DFT results

Task: estimate the RPBE result for the (001) surface of HfZrTiSi4SbSe in Amm2 (remark: on the second side of (001), next to Se and Zr).
Answer: activation barrier Ea for dissociating gaseous H2 on the surface, calculated with the RPBE functional 2.18 eV, RPBE transition-state energy for H2 dissociation 2.18 eV and RPBE energy of H2 fragments coadsorbed on neighboring sites 1.90 eV

Task: estimate the r2SCAN result for interstitial H in KIn4 in I4/mmm (remark: in a cell of 10 atoms).
Answer: binding energy (BE) of one additional H atom -0.35 eV and volume change on inserting one H atom 10.6 Å3